HSE run on ordered HgSe0.5S0.25Te0.25 in Amm2, No. 38 finished: formation energy referenced to the Amm2 phases of Hg4S3Te and Hg4Se3Te = 4.808 meV atom⁻¹